First-principles data

crystal & functional & remark & result \\
\hline
glassy Zr0.86Hf0.14O2 & r2SCAN+rVV10 & a learned potential made the glass & mean Born charge (Hf) 5.11 e; mean Born charge (O) -2.58 e; mean Born charge (Zr) 5.18 e \\
glassy Si0.9Zr0.1O0.35N1.1 & r2SCAN+rVV10 & a learned potential made the glass & mean Born charge (N) -2.46 e; mean Born charge (O) -2.09 e; mean Born charge (Si) 3.33 e; mean Born charge (Zr) 4.44 e \\
glassy Hf0.89Al0.11O0.91N0.69 & r2SCAN+rVV10 & a learned potential made the glass & mean Born charge (Al) 3.03 e; mean Born charge (Hf) 4.80 e; mean Born charge (N) -3.22 e; mean Born charge (O) -2.63 e \\
glassy Ga16.67In16.67O58.33Zn8.33 & r2SCAN+rVV10 & a learned potential made the glass & mean Born charge (Ga) 2.95 e; mean Born charge (In) 3.23 e; mean Born charge (O) -2.07 e; mean Born charge (Zn) 2.13 e \\
amorphous Si83La17 oxynitride with 47% N & r2SCAN+rVV10 & a learned potential made the glass & mean Born charge (La) 4.01 e; mean Born charge (N) -2.33 e; mean Born charge (O) -2.01 e; mean Born charge (Si) 3.23 e \\
glassy SiO2-CaO-B2O3 (molar ratio 87:9.3:3.6) & r2SCAN+rVV10 & a learned potential made the glass & mean Born charge (B) 2.27 e; mean Born charge (Ca) 2.30 e; mean Born charge (O) -1.63 e; mean Born charge (Si) 3.21 e \\
glassy ZrO2-Al2O3 (molar ratio 80.2:19.8) & r2SCAN+rVV10 & a learned potential made the glass & mean Born charge (Al) 2.99 e; mean Born charge (O) -2.36 e; mean Born charge (Zr) 5.01 e \\
amorphous Ge14S50Se36 & r2SCAN+rVV10 & a learned potential made the glass & mean Born charge (Ge) 2.43 e; mean Born charge (S) -0.57 e; mean Born charge (Se) -0.17 e \\
glassy Zr0.85Hf0.15O2 & r2SCAN+rVV10 & a learned potential made the glass & mean Born charge (Hf) 5.11 e; mean Born charge (O) -2.59 e; mean Born charge (Zr) 5.18 e \\
glassy Ta2O5-MgO (molar ratio 47.1:52.9) & r2SCAN+rVV10 & a learned potential made the glass & mean Born charge (Mg) 2.30 e; mean Born charge (O) -2.29 e; mean Born charge (Ta) 5.75 e \\
amorphous As31Ge26Ga12Se31 & r2SCAN+rVV10 & a learned potential made the glass & mean Born charge (As) -0.44 e; mean Born charge (Ga) 2.42 e; mean Born charge (Ge) 1.73 e; mean Born charge (Se) -1.92 e \\
glassy ZrO2-Al2O3-HfO2-Y2O3 (molar ratio 59.5:19.6:13.9:7) & r2SCAN+rVV10 & a learned potential made the glass & mean Born charge (Al) 2.97 e; mean Born charge (Hf) 4.89 e; mean Born charge (O) -2.35 e; mean Born charge (Y) 3.89 e; mean Born charge (Zr) 4.93 e \\